{"compound": "MoCrAlC", "space_group": "P63mc", "method": "r2SCAN", "ΔH_f [eV/atom]": -0.1}
{"compound": "tetragonal MgMnSe2", "space_group": "I41/amd", "method": "SevenNet-0 (machine-learned potential)", "ΔH_f [eV/atom]": -0.8}
{"compound": "orthorhombic SnGeSi", "space_group": "Imma", "method": "RPBE", "ΔH_f [eV/atom]": 0.1}
{"compound": "orthorhombic Cd2SbNbAs4", "space_group": "Pmm2", "method": "PET-OMAD-S+D3(BJ) (machine-learned potential)", "ΔH_f [eV/atom]": 0.2}
{"compound": "orthorhombic LaNiC2", "space_group": "Amm2", "method": "PBE", "ΔH_f [eV/atom]": -0.3}
{"compound": "Sr2TiRuO6", "space_group": "P4/mbm", "method": "PBEsol", "remark": "doubtful: it includes the strain energy of another functional's geometry", "ΔH_f [eV/atom]": -2.6}
{"compound": "tetragonal Sr2VPtO6", "space_group": "P4/mmm", "method": "LAK", "remark": "doubtful: it includes the strain energy of another functional's geometry", "ΔH_f [eV/atom]": -2.4}
{"compound": "tetragonal YIn3Te4", "space_group": "I422", "method": "PBE", "ΔH_f [eV/atom]": -0.4}
{"compound": "tetragonal Pt3Au5", "space_group": "P4mm", "method": "PBE", "ΔH_f [eV/atom]": 0.0}
{"compound": "orthorhombic CuSO4", "space_group": "Pmn21", "method": "PBE", "ΔH_f [eV/atom]": -1.0, "measured": "CuSO4 (orthorhombic, Pnma): formation enthalpy -771.4 kJ/mol"}
{"compound": "tetragonal HfVN2", "space_group": "P4/mmm", "method": "r2SCAN", "remark": "not the ground state; doubtful: it includes the strain energy of another functional's geometry", "ΔH_f [eV/atom]": -1.6}
{"compound": "CuPt-ordered InAs0.5Sb0.5", "method": "r2SCAN", "remark": "doubtful: it includes the strain energy of another functional's geometry", "ΔH_f [eV/atom]": -0.3}
{"compound": "PtNiSi", "space_group": "Amm2", "method": "PBEsol", "ΔH_f [eV/atom]": -0.6}
{"compound": "HfSnS4", "system": "two-dimensional crystal", "method": "RPBE", "remark": "doubtful: it includes the strain energy of another functional's geometry", "ΔH_f [eV/atom]": -0.9}
{"compound": "tetragonal TiTaRu2", "space_group": "P4/mmm", "method": "PET-MAD-S 1.6 (machine-learned potential)", "ΔH_f [eV/atom]": -0.6}
{"compound": "Na2H6SeSO10", "space_group": "P1", "method": "vdW-DF-C09", "remark": "doubtful: it includes the strain energy of another functional's geometry", "ΔH_f [eV/atom]": -1.2}
{"compound": "orthorhombic ZrNb3O8", "space_group": "Pmmm", "method": "PBEsol", "ΔH_f [eV/atom]": -2.8}
{"compound": "ordered Sn0.5Ge0.5Te2", "system": "two-dimensional crystal", "method": "PBE", "remark": "doubtful: it includes the strain energy of another functional's geometry", "ΔH_f [eV/atom]": 0.0}
{"compound": "hexagonal ordered Hf0.5Ti0.5N", "space_group": "P-6m2", "method": "PBE", "remark": "doubtful: it includes the strain energy of another functional's geometry", "ΔH_f [eV/atom]": -1.6}
{"compound": "Ti4NbN5", "space_group": "C2/m", "method": "PBE", "ΔH_f [eV/atom]": -1.6}
{"compound": "trigonal ordered Ge0.5Si0.5O2", "space_group": "P-3m1", "method": "PBE", "ΔH_f [eV/atom]": -2.1}
{"compound": "orthorhombic ordered Si3.5Ge1.5C2", "space_group": "Imm2", "method": "PBE", "remark": "doubtful: it includes the strain energy of another functional's geometry", "ΔH_f [eV/atom]": 0.3}
{"compound": "orthorhombic Sn2ZrTiO6", "space_group": "Pmm2", "method": "LAK", "remark": "doubtful: it includes the strain energy of another functional's geometry", "ΔH_f [eV/atom]": -2.6}
{"compound": "NdNi2As2", "space_group": "P4/nmm", "method": "PBE", "ΔH_f [eV/atom]": -0.8}